Simulation summary

Within DFT-r2SCAN, Hf migration by the vacancy mechanism in ScAl (Pm-3m) (on Sc's site, paired with a vacancy of Sc) (remark: not checked against measurements) is found to have a solute–vacancy binding energy (positive = attractive) of 0.06 eV.